First-principles data

an antiparallel bilayer of Bi2SeTe2 sliding from AbCaB CbAcB to AbCaB AcBaC stacking (stacking written from the bottom layer up, anion sites capitalized) was studied in rev-vdW-DF2 (remark: the same calculation in r2SCAN+rVV10 missed its lab check; sensitive to the choice of valence shells), where its Frenkel–Kontorova soliton width for a shear wall equals 3.36 nm.

Within optB86b-vdW, parallel bilayer WSi2N4 sliding AbBcBbA BcCaCcB → AbBcBbA CaAbAaC (sites lettered from the bottom, anions in capitals) (under +4% biaxial strain, stacking listed bottom to top, anions in uppercase) (remark: the same calculation in r2SCAN+rVV10 missed its lab check) is found to have a Frenkel–Kontorova soliton width for a shear wall of 6.20 nm.